CCNH2(ads) on NiSi(111) with Ni/Si termination / rev-vdW-DF2 / shortest C-Si distance (adsorbate C, surface Si) 1.88 Å / shortest C-Ni distance (adsorbate C, surface Ni) 2.14 Å / C–C bond length in the adsorbate 1.43 Å / length of the C–N bond in the adsorbed state 1.33 Å / length of the N–H bond in the adsorbed state 1.02 Å